r2SCAN meta-GGA run on V5GaC2 (space group Immm) finished: formation energy per atom = -0.48 eV atom⁻¹
r2SCAN meta-GGA run on orthorhombic Ba3Al2P4 (space group Pnma) finished: formation energy per atom = -1.19 eV atom⁻¹